DFT results

formula  space group  functional  remark  net spin moment [μ_B/atom]
Tl$_2$CdBrCl$_3$  P2$_1$/m  PBE  -  0.00
SrAl$_2$P$_2$  P6$_3$/mmc  r2SCAN  -  0.00
Rb2NiP2  Pnma  r2SCAN  -  0.00
BaGa$_2$O$_4$  Cccm  r2SCAN  -  0.00
MnVO$_4$·H$_2$O  C2/c  r2SCAN  -  0.00
K$_2$RuH$_6$  Fm$\bar{3}$m  r2SCAN  the magnetic order is undecided  0.00
K$_3$Ag$_3$As$_2$  R$\bar{3}$m  HSE06  -  0.00
AlO(OH)·H$_2$O  P1  r2SCAN+rVV10  -  0.00
Sm2Pt2Ag  P4/mbm  PBE  4f moments left out  0.00
La$_2$MgAg$_2$  Immm  r2SCAN  -  0.00
UAl3C3  P63/mmc  r2SCAN+rVV10  the magnetic order is undecided  0.36
BaCa$_2$Sb$_2$  I4/mmm  HSEsol  -  0.00
RbNa$_4$Br$_5$  I$\bar{4}$  r2SCAN+rVV10  -  0.00
KCaSb  P4/nmm  r2SCAN  -  0.00
Cu$_3$PdO$_4$  P4$_2$/m  r2SCAN  the magnetic order is undecided  0.00
Al$_2$Si$_2$O$_5$F$_4$  Cm  r2SCAN  -  0.00
CuCd$_2$(PO$_4$)$_2$  P$\bar{1}$  PBE  -  0.00
BaZn2  C2/m  r2SCAN  -  0.00
Ce$_2$Ir$_7$  R$\bar{3}$m  PBE  -  0.00
Sb$_2$O$_3$  Pccn  r2SCAN+D4  -  0.00
Cs$_2$SrMn$_4$As$_4$  I4/mmm  r2SCAN+rVV10  -  0.00
HfTiN$_2$Cl$_2$  P2/c  r2SCAN+rVV10  -  0.00
Pb$_2$InBr$_5$  I4/mcm  r2SCAN+rVV10  -  0.00
BaGdAuSe$_3$  Cmcm  PBE  -  0.00